First-principles data

gas-phase ligand-exchange reaction SiCl4 + Si2H6 → SiHCl3 + SiH3SiH2Cl; transition-state theory with Eckart tunneling on r²SCAN-D4//ωB97X-D3(BJ) (remark: not checked against measurements); log10 of the rate constant in cm³ molecule⁻¹ s⁻¹ (100 °C, high-pressure limit) -38.0; log10 of the rate constant in cm³ molecule⁻¹ s⁻¹ (200 °C, high-pressure limit) -32.9; log10 of the rate constant in cm³ molecule⁻¹ s⁻¹ (300 °C, high-pressure limit) -29.6; log10 of the rate constant in cm³ molecule⁻¹ s⁻¹ (400 °C, high-pressure limit) -27.2
a-InGaZnO (In:Ga:Zn = 1:1:2), O atom (bonded to 2 In and 2 Zn; 3.24 Å from the defect) at an O vacancy (charge +2; the missing O was bonded to 2 In and 2 Zn; nearest metals In at 2.0 Å, Zn at 2.4 Å, In at 2.5 Å, Zn at 3.2 Å and Zn at 3.3 Å); r²SCAN (remark: such values missed their lab check; a learned potential made the glass; includes a lasting rearrangement of the glass; the sign means little, as η is near 1); quadrupole coupling C_Q of ¹⁷O -1.68 MHz; field-gradient asymmetry η 0.92
fcc Cu0.833Al0.167 with random site occupancy; r²SCAN; mean Bader charge of Cu -0.30 e; mean Bader charge of Al 1.51 e
isolated W adatom on W(110) with 0.25 ML of Si substituted into the surface layer; r²SCAN+rVV10 (remark: not checked against measurements; the added element's arrangement is assumed); hopping diffusion barrier in the easiest direction 1.438 eV; barrier for exchange with a surface atom 0.566 eV
NH2 adsorbed on a free monolayer of WS2, coverage 0.72 per nm², intact; RPBE-D3//r²SCAN+rVV10 (remark: not checked against measurements); adsorption energy (negative if bound) -0.19 eV
Ta/h-BN free-standing monolayer with a pentagon-heptagon grain boundary, tilt angle 21.8°, homoelemental N-N bonds (one Ta atom); r²SCAN+rVV10 (remark: not checked against measurements; a trap on the path costs more to leave; from below, a trap on the path costs more to leave); barrier to pass through the sheet from where it lands (from above) 0.95 eV; barrier to pass through the sheet from where it lands (from below) 1.14 eV
gas-phase reaction GaMe2(NiPr2) → GaHMe2 + iPrN=CMe2; transition-state theory on r²SCAN-D4//PBE0-D3(BJ) (remark: not checked against measurements); log10 of the high-pressure rate constant in s⁻¹ (200 °C) -0.5; log10 of the high-pressure rate constant in s⁻¹ (300 °C) 1.9; log10 of the high-pressure rate constant in s⁻¹ (400 °C) 3.6
anatase TiO2 with 2 Ga for Ti and 2 Cl for O in 8 formula units, lowest arrangement found, stress-free, space group P21; GGA-PBEsol (remark: not checked against measurements; the anatase cell is probably only metastable); lowest zone-center optical phonon (24-atom cell, no LO-TO splitting) 64 cm-1; highest zone-center optical phonon (24-atom cell, no LO-TO splitting) 861 cm-1
gaseous AgCl, name: silver monochloride; binary-encounter-Bethe (BEB) theory on Hartree-Fock orbitals with an ωB97M-V threshold (remark: not checked against measurements; Hartree-Fock's electronic state may differ from DFT's); electron-impact ionization rate coefficient (Maxwellian electrons, kT = 2 eV) 3.5e-16 m³/s; electron-impact ionization rate coefficient (Maxwellian electrons, kT = 3 eV) 2.6e-15 m³/s; electron-impact ionization rate coefficient (Maxwellian electrons, kT = 5 eV) 1.5e-14 m³/s; electron-impact ionization rate coefficient (Maxwellian electrons, kT = 10 eV) 6.9e-14 m³/s
CaAu4Cd2 (I4/mmm), r2SCAN structure; r²SCAN + spin-orbit coupling + Boltzmann transport with a constant relaxation time (remark: the same calculation in r2SCAN missed its lab check on Hall coefficients for a constant mean free path; a component's sign depends on the scattering that is assumed); ordinary weak-field Hall coefficient at 295 K (negative if electron-like) (field along a) 2.12 ×10⁻¹⁰ m³/C; ordinary weak-field Hall coefficient at 295 K (negative if electron-like) (field along c) 4.35 ×10⁻¹⁰ m³/C; ordinary weak-field Hall coefficient at 295 K (negative if electron-like) (averaged over directions) 2.86 ×10⁻¹⁰ m³/C
bare Ru(0001), RuO4 adsorbed on a full inhibitor layer of acetylacetone (enol) (bound by Hacac → C5H7O2* + ½ H2; 2.5 per nm²), 1.57 nm² cell; r²SCAN+rVV10 (remark: not checked against measurements); molecular adsorption energy (negative if bound) -1.94 eV
SiH2Cl2* dissociation to SiHCl2* and H* on the Ni/Si-terminated NiSi(111) surface with 2.6 preadsorbed Si atoms per nm², slab cell with a surface area of 1.16 nm²; rev-vdW-DF2 (remark: not checked against measurements); reaction energy (each species adsorbed separately) -0.69 eV
(0001) facet of wurtzite-type ZnO bearing 5.6 bridging hydroxyl (OH) groups per square nanometer, reaction O-H* + HfCl4 → O-HfCl3* + HCl, in-plane cell area 1.08 nm²; r²SCAN+rVV10 (remark: this method missed its lab check on barriers; includes a rearrangement of the surface; other bonds change too; the polar slab has an unscreened field); activation barrier (from the adsorbed state) 0.96 eV
gaseous Mo(iPrCp)H, name: hydrido(isopropylcyclopentadienyl)molybdenum; ωB97X-D3(BJ) (remark: a ground state's spin is unsure); zero-point energy 4.732 eV
clean Ru(0001) surface versus an a-HfO2 surface with 6.7 OH groups per nm², initial uptake of tetrakis(tert-butoxo)hafnium after the inhibitor butanal (100 Pa; a layer with a one-molecule gap in each cell wherever it stays), precursor gas at 10 Pa; transition-state theory on rev-vdW-DF2//r²SCAN+rVV10 (no better than guessing on published processes) (remark: this method missed its lab check on sticking probabilities; first steps on ideal surfaces, not a film's selectivity; one patch of a glass that a learned potential made; this approach missed its lab check on selectivity; uptake on HfO2 is rough; uptake on Ru(0001) may be too high); log10 of the uptake rate on Ru(0001) over that on HfO2 (150 °C) -8.5; log10 of the uptake rate on Ru(0001) over that on HfO2 (250 °C) -8.7; log10 of the uptake rate on Ru(0001) over that on HfO2 (350 °C) -8.6
amorphous HfO2 with a surface OH density of 6.7 nm⁻², surface Hf atom (bonded to 6 O, and to Cl of the adsorbate; 1.4 Å below the adsorbate-free surface's top heavy atom) beside intact adsorbed TaCl5, adsorbate coverage of 0.84 per nm²; r²SCAN on r²SCAN+rVV10 geometries (remark: one small patch, and a learned potential made the glass; a bond of the surface opens); Bader charge of Hf (ground state) 2.65 e; Bader charge of Hf (with the core hole, counting its charge) 2.78 e
4H-SiC (P63mc), O–O complex (O_{i}–O_{C}), ground-state structure at each charge state q; HSE06 (remark: its two charges lie on unlike sites or axes; not checked against measurements); transition level above the valence band top at a hydrostatic volume change of -1.5% (+2/0) 0.453 eV; transition level above the valence band top at a hydrostatic volume change of +1.5% (+2/0) 0.430 eV; transition level above the valence band top at -2% biaxial strain in the (001) plane (+2/0) 0.190 eV; transition level above the valence band top at +2% biaxial strain in the (001) plane (+2/0) 0.519 eV; transition level above the valence band top at -1% strain under uniaxial stress along [100] in the most favourable orientation (+2/0) 0.394 eV; transition level above the valence band top at +1% strain under uniaxial stress along [100] in the most favourable orientation (+2/0) 0.466 eV
amorphous In-Ga-Zn oxide (In:Ga:Zn = 3:1:1), O atom (bonded to 2 In, 1 Ga and 1 Zn; 2.73 Å from the defect) at an O vacancy holding one H (charge -1; as H on metal; the missing O was bonded to 2 In and 1 Zn; nearest metals In at 1.6 Å, In at 2.1 Å, In at 2.2 Å, Zn at 2.6 Å and Zn at 3.1 Å); HSE06 on r²SCAN geometries (remark: such values missed their lab check; a learned potential made the glass; it may ionize in a larger cell; metals trap two of the electrons, and in HSE06 such forms are almost never as stable as charge +1); quadrupole coupling C_Q of ¹⁷O -2.28 MHz
monoclinic (P21/c) HfO2 with Y on 12.5% of the cation sites and compensating vacancies on 3.12% of the O sites, with the dopants clustered on neighbouring sites, relaxed lattice, Hf28Y4O62 simulation cell; r²SCAN+rVV10; density 9.388 g/cm³; effective polar phonon frequency 338 cm-1
a-SiCN:H (39 at.% H, Si36N22C28H54), reaction Si-N + H2 → Si-H + H-N of one molecule with one Si-N bond, at one representative 1.73 Å Si–N bond, attacked Si coordinated by 2 N and 2 C, leaving N by 1 H and 2 Si at 121° and 123° to that bond; rev-vdW-DF2 on r²SCAN+rVV10 geometries (remark: not checked against measurements; the glass is a bond-switching model); energy of the molecule beside the bond before it reacts (relative to the free gas and the empty glass) -0.04 eV
an O vacancy with added 2 H near the interface of amorphous SiO2 on amorphous InGaZnO4 (model 2), 5.7 Å into the amorphous SiO2 from interface 1; r²SCAN (remark: one site in one model; the passivant doesn't stay bonded at the defect; its depth differs with its charge; this method missed its lab check); O-H bond length (charge state +4) 0.994 Å; harmonic O-H stretch wavenumber (charge state +4) 3176 cm-1; anharmonic O-H stretch wavenumber (charge state +4) 2847 cm-1; harmonic O-D stretch wavenumber (charge state +4) 2312 cm-1; anharmonic O-D stretch wavenumber (charge state +4) 2140 cm-1
a-InGaZnO (In:Ga:Zn = 2:1:2), O atom (bonded to 1 In and 2 Zn; 3.97 Å from the defect) at an O vacancy holding one H (charge +1; as H on metal; the missing O was bonded to 1 In, 1 Ga and 1 Zn; nearest metals Ga at 1.6 Å, Zn at 2.0 Å, In at 2.4 Å, Zn at 3.5 Å and Zn at 3.7 Å); r²SCAN (remark: not checked against measurements; a learned potential made the glass; without the cell's charged background, about 0.2 eV higher per unit of positive charge; with the core hole its sign may differ); initial-state O 1s binding-energy shift (relative to its element's mean in the defect-free film) -0.47 eV; initial-state O 1s binding-energy shift (relative to the same atom without the defect) -0.04 eV
the gas-phase dissociative electron attachment e⁻ + iPrNH2 → CH3CH(CH2)NH2⁻ + H, parent molecule: isopropylamine; r²SCAN-D4//ωB97X-D3(BJ) (remark: not checked against measurements); thermochemical threshold energy at 0 K 3.98 eV
the gas-phase reaction Ti(CF3)Cl3 → TiCl3 + CF3; a collision-limit estimate on ωB97M(2)//PBE0-D3(BJ) (remark: not checked against measurements); log10 of an upper bound on the high-pressure rate constant in s⁻¹ (200 °C) -2.7; log10 of an upper bound on the high-pressure rate constant in s⁻¹ (300 °C) 1.1; log10 of an upper bound on the high-pressure rate constant in s⁻¹ (400 °C) 3.7
F_i defect in a W(001)–orthorhombic Hf0.5Zr0.5O2–W(001) heterostructure, interface #1, 1.9 Å from the electrode's outermost atomic layer, 7.5×10¹³/cm²; r²SCAN (remark: one site in one model); number of Bader electrons that the electrode gains from the defect -0.52; length of the F atom's shortest bond, to Hf 2.09 Å; Bader charge of the F atom -0.83 e
nucleophilic cleavage by F⁻ of the Si–N bond in the Si(OH)3-NHSi(OH)3 cluster model of Si3N4 in aqueous media, 3 additional explicit water molecules, 1 M etchant, associative mechanism; ωB97M-V/SMD//B3LYP-D4 (remark: this method missed its lab check); electronic energy of the reactant complex relative to the separated reactants -80.1 kJ/mol; electronic energy of the first transition state relative to the separated reactants (Si-F forms) -51.8 kJ/mol; electronic energy of the first intermediate relative to the separated reactants (adduct) -73.3 kJ/mol; electronic energy of the second transition state relative to the separated reactants (H transfer) -31.5 kJ/mol; electronic energy of the second intermediate relative to the separated reactants (adduct) -79.0 kJ/mol; electronic energy of the third transition state relative to the separated reactants (Si-N breaks and H transfer) -56.5 kJ/mol
reaction Mo(C6H6)* + O* → Mo(cyclo[CCHCHCHCHCH])* + OH* on Mo(110); rev-vdW-DF2; C-H distance in the transition state (breaking bond) 1.56 Å; H-O distance in the transition state (forming bond) 1.17 Å; magnitude of the transition state's imaginary frequency (rigid slab) 1126 cm-1; net Bader charge on the adsorbate in the transition state -1.99 e; zero-point correction to the forward barrier -0.12 eV
a-InGaZnO (In:Ga:Zn = 2:1:1), O atom (of a hydroxyl; neighbours In at 2.18 Å (which has 5 O), In at 2.28 Å (6 O), In at 2.38 Å (5 O); H at 0.977 Å; 0.98 Å from the defect) at interstitial H (charge +1; as a hydroxyl; nearest metals In at 2.6 Å, Ga at 2.6 Å, In at 2.7 Å, Ga at 2.8 Å and In at 2.8 Å), spectral broadening 1 eV, measured ZnO peak used as the energy calibration standard; r²SCAN with half a core hole (remark: such values missed their lab check; a learned potential made the glass); onset of the O K-edge absorption (where the cross-section reaches 0.25 Mb) 533.46 eV; centroid of the O K-edge absorption (over 528 to 548 eV) 539.78 eV; peak energy of the O K-edge absorption (1st of 4 peaks) 536.0 eV; peak energy of the O K-edge absorption (2nd of 4 peaks) 537.5 eV; peak energy of the O K-edge absorption (3rd of 4 peaks) 540.1 eV; peak energy of the O K-edge absorption (4th of 4 peaks) 544.1 eV
pristine NiAl(110), O atom (bonded to C, and to Al of the surface; accepting an H bond from O) of intact adsorbed hexafluoroacetylacetone (enol), adsorbate coverage of 1.08 per nm²; RPBE ΔSCF on r²SCAN+rVV10 geometries (remark: not checked against measurements); core-level O 1s binding-energy shift (relative to O bonded to C in gaseous Hhfac, after adding the adsorbate-free surface's work function) -2.93 eV
InGaZnO4 (P2/m), F–Al complex (F_{i}–Al_{Ga}), cation-ordered supercell, global-minimum configuration found per charge state; HSEsol (remark: not checked against measurements); relaxation volume (charge 0) 6.4 Å³
gaseous Cu(acac)(vtms), acac: acetylacetonato, vtms: vinyltrimethylsilane; PBE0-D3(BJ); dipole moment 0.50 D; HOMO energy -6.42 eV; computed HOMO-LUMO gap 5.46 eV; zero-point energy 703.8 kJ/mol; standard entropy at 298 K 599 J/(mol K); harmonic wavenumber of the strongest infrared band 1653 cm-1
gallium zinc oxide (amorphous, 1 Ga per 2 Zn), Ga atom (neighbours O at 1.87, 1.93, 1.97, 2.00 and 2.02 Å; nearest metal Ga at 2.80 Å; 5.02 Å from the defect) at an O vacancy (charge +1; the missing O was bonded to 4 Zn; nearest metals Zn at 1.7 Å, Zn at 1.7 Å, Zn at 2.2 Å, Zn at 3.2 Å and Zn at 3.3 Å); HSE06 on r²SCAN geometries (remark: not checked against measurements; a learned potential made the glass; the structure isn't a minimum in HSE06; this method's Ga and In couplings were 30 to 70% too small in two measured radicals; the isotropic part lacks core polarization; this form is never the stable one in HSE06); isotropic ⁶⁹Ga hyperfine coupling 43.0 MHz; principal ⁶⁹Ga hyperfine value (smallest in size) 40.7 MHz; principal ⁶⁹Ga hyperfine value (middle in size) 41.0 MHz; principal ⁶⁹Ga hyperfine value (largest in size) 47.3 MHz